Simulation summary

Bi3K4SbO12 (R3), (02-21) face by r2SCAN (remark: perhaps lowered by a distortion) => surface formation energy 0.8 J m⁻²
AcRbSiO4 (Pnma), (111) face by r2SCAN => surface formation energy 0.8 J m⁻²